Computed values

AuNiPdTi [I-4m2, tetragonal], (100) surface plane, 5.8-Å-thick slab by MS-B86bl → E_vac − EF 4.31 eV